First-principles data

- CuNiCoAl (space group #47): PBEsol formation energy -0.3 eV/atom
- Cs2HfO3 (space group P21/c): PBEsol (remark: without LO-TO splitting) highest zone-center phonon frequency 770 cm-1